According to r2SCAN on HSE06 geometries, P_Si-Cl_C in 4H-carborundum (P63mc, No. 186) (4H polytype, charge +1, spin 1/2, on the hexagonal site of C and the hexagonal site of Si, about Cs symmetry, nucleus: C with 4 Si at 1.88 to 1.90 Å, 4.4 Å from the atom with the most spin) (remark: in a test radical the isotropic part was over 25% off the all-electron value) has an isotropic ¹³C hyperfine coupling a of 23.6 MHz and an axial ¹³C hyperfine coupling b (A∥ = a + 2b) of 1.44 MHz. According to DD-PBE0 on HSE06 geometries, S on C's site next to S on C's site in C (Fd-3m) (charge -1, spin 1/2, about Cs symmetry, nucleus: C with 4 C at 1.48 to 1.56 Å, 2.43 Å from the atom with the most spin, mean of 2 alike) has an isotropic ¹³C hyperfine coupling a of 33.7 MHz, an axial ¹³C hyperfine coupling b (A∥ = a + 2b) of 1.69 MHz and a net spin on the atom (in its Voronoi cell) of 0.014 electrons.